Simulation summary

r2SCAN+rVV10 predicts that C9Fe3O9Te2 [P-1] (at 0.5 GPa) (remark: doubtful) has an electron effective mass of 4.62 m_e.
MS-B86bl predicts that In6AlP5Sb2 [R3m] (+2.4% biaxial strain in the (0001) plane) has an energy relative to the unstrained cell of 11.26 meV/atom and a mean in-plane stress, positive in tension of 2.591 GPa.
PBEsol+D3(BJ) predicts that rhombohedral HgGaSbTe [R3m] has a lowest optical phonon at the zone centre (negative if imaginary) of 17.50 cm⁻¹.
r2SCAN gives tetragonal triniobium aluminide [P4/mmm] a lattice constant a of 3.395 Å, a lattice constant c of 6.048 Å, a density of 7.282 g/cm³ and a mean distance to the nearest neighbour of 2.833 Å. Experiment gives Nb3Al (A15, Pm-3n) a density of 7.3 g/cm³.
PBEsol predicts that an atomically thin sheet of zirconium diselenide has a calculated smallest direct gap of 1.054 eV.
PBEsol+SOC gives hexagonal CoPdS2 [P-6m2] a density of states within about 0.2 eV of the Fermi level of 0.709 states/eV per atom.
HSE06 gives trigonal InSb4Te7 [P-3m1] a calculated band gap of 0.00 eV.
r2SCAN predicts that Co3Ir2Si5 [C2/m] (-1.6% uniaxial strain along [100]) has a volume of 11.9 Å³/atom.